Calculated properties

β-Si3N4(0001) with 6.0 NH2 and 6.0 NH per nm², band of the Si-N stretch of NH2 bonded to Si (mixed with the motion of the slab's own bonds; the higher in wavenumber of 2 such; 3 modes per cell) at the reacting site after the step Ru(dmbd)(CO)3 → Ru(dmbd)(CO)2* + CO (dmbd = 2,3-dimethylbutadiene), 1.5 nm² cell / rev-vdW-DF2 (remark: the product may have lower forms) / avg. bond length (stretching bonds) 1.723 Å